Computed values

Compound & Space group & Case & Functional & Remark & Result \\
\hline
GaAs:Be (N_Be = 10^17.6 cm⁻³, T_growth = 600 °C, anion share = 0.5) & - & - & r²SCAN & an upper limit & log10 of the number of compensating elementary charges per cm³ 12 \\
ThOS & P4/nmm & (001) surface & r²SCAN+D4 & - & surface energy γ 0.7 J m-2 \\
NiPtGe(112) surface & No. 62 & non-spin-polarized & DFT-r2SCAN & - & surface energy γ 1.4 J m-2 \\
Ba₂PtH & No. 164 & - & r²SCAN+rVV10 & - & mass density 6.69 g/cm^3; energy of cohesion 3.82 eV/atom; N(E_F) 0.742 per eV per atom \\
CaZnOS & No. 186 & - & r²SCAN+U, scaled to measurement & - & Mn²⁺ emission energy (r2SCAN+U) 2.05 eV \\
CsCuAu2S2 & C2/m & - & r²SCAN+rVV10 & - & mass density 7.95 g/cm^3; energy relative to competing phases 200 meV/atom; energy of cohesion 3.48 eV/atom \\
Zr-first Sc₃Si₅/Si interface with 1/3 Al in plane 1 and a doping concentration of 3 × 10²⁰ cm⁻³ & - & - & DFT-PBEsol & - & work of separation per unit area 2.70 J m-2; depth of the Fermi level in the slab's own bands 0.00 eV \\
CaPd₆Pb & No. 123 & - & DFT-r2SCAN & - & formation energy per atom -0.4 eV/atom \\